1. MgScIr2Ga2, (11-20) thin film, around 9 Å in thickness: vdW-DF-cx electron work function 4.15 eV
2. BaMnN3, (100) film, about 8 Å thick (on the ordered crystal's own axes), with Re for the outermost Mn: r²SCAN electron work function 4.05 eV
3. L21 TiNi2Sn(110) surface, 4.3 Å thick film: r²SCAN electron work function 4.52 eV
4. Ti2PtNiAl2(11-20) surface (P-6m2), 4.3 Å thick film: r2SCAN+rVV10 electron work function 4.75 eV
5. ZrAuGa (P63mc), (11-20) surface, 4.4 Å film: r2SCAN+SOC electron work function 4.52 eV
6. NbIr5Ga4 (P4/mmm), (110) surface, 6.2 Å film: HSE06 electron work function 4.86 eV
7. La3CSb(10-10) surface (P63/mmc), 18.1 Å thick film: r²SCAN electron work function 2.99 eV
8. Hf2Ir(001) surface (I4/mmm), 15.6 Å thick film: PBEsol electron work function 4.30 eV